Computed values

| Crystal | Space group | Functional | Result |
|---|---|---|---|
| AlBN₁₀Sc₈ | #166 | DFT-HSE06 | calculated smallest direct gap 2.175 eV |
| Ge₂O₅Sc₂ | #164 | r2SCAN+rVV10 | formation energy -2.28 eV/atom |